DFT results

Sn2Pb2SSe3 (P3m1) by M05-2X => calculated E_gap 3.19 eV